First-principles data

Calculations on a V_O carrying 2 extra H atoms near the amorphous SiO2/orthorhombic Hf0.5Zr0.5O2(100) interface (5.9 Å into the orthorhombic Hf0.5Zr0.5O2 from interface 1) with TASK (remark: one site in one model; shallow levels aren't counted; the passivant doesn't stay bonded at the defect) yield an equilibrium defect charge state for EF at the orthorhombic Hf0.5Zr0.5O2 VBM of 4 e and a favored charge state at EF = EC of orthorhombic Hf0.5Zr0.5O2 of -4 e.
Calculations on an O vacancy near the interface of orthorhombic Hf0.5Zr0.5O2(100) on amorphous Al2O3 (3.4 Å into the amorphous Al2O3 from interface 1, at a site bonded to 3 Al) with TASK (remark: one site in one model; shallow levels aren't counted; the defect moves or rebonds away from this site; a lower structure may be missing) yield an equilibrium defect charge state for EF at the orthorhombic Hf0.5Zr0.5O2 VBM of 2 e and a favored charge state at EF = EC of orthorhombic Hf0.5Zr0.5O2 of 0.00 e.